Simulation summary

GaAuHf (P6$_{3}$mc, #186) by r2SCAN => average volume per atom 18.2 A^3/atom